Crystal, Symmetry, Case, Functional, Remark, Result
HgBa₂Ge, Fm3̄m, same cell size and shape as Sr₂HgGe, DFT (PBEsol), -, lowest optical phonon at the zone centre (negative if imaginary) 71.33 cm⁻¹
MnScCsCl₆, P312, -, MACE-MPA-0 (machine-learned potential), -, lowest optical phonon at the zone centre (negative if imaginary) 20.63 cm⁻¹
InNaP₂Se₃S₃, P1, -, rev-vdW-DF2, -, hole mass (harmonic mean over directions) 1.536 m_e
SeS (selenium monosulfide), P1, "biaxially strained by +3% in the (010) plane, cell otherwise fixed", r2SCAN+D3(BJ), doubtful: it relaxed to a cell whose proportions differ from the given one's by over 8%, "energy relative to the unstrained cell 10.45 meV/atom; mean in-plane stress, positive in tension 2.034 GPa"
MgSc2Ru, P4/mmm, -, DFT (PBEsol), without LO-TO splitting, top optical phonon 286 cm⁻¹
Ga₂NAs, P3m1, +1% biaxial strain parallel to (0001), DFT (r2SCAN), -, volume 16.9 Å³ per atom
Th₂HgMgN₄, Pmm2, -, mTASK, -, calculated band gap 0.00 eV
AgK₃Cl₄, Cmmm, -, DFT (r2SCAN), doubtful, hole mass (harmonic mean over directions) 4.667 m_e
Al₄YSr, F4̄3m, +1% biaxial strain parallel to (110), HSE12s+SOC, -, volume 22.1 Å³ per atom
Mg₅OSe₄, Immm, -, WC, doubtful: it includes the strain energy of another functional's geometry, energy of formation -1.40 eV per atom
Ga₂S₂Se, Cc, -, PBEsol+D3(BJ), -, volume 21.4 Å³ per atom
PdSrAs, P6₃/mmc, -, TM, -, volume 23.2 Å³ per atom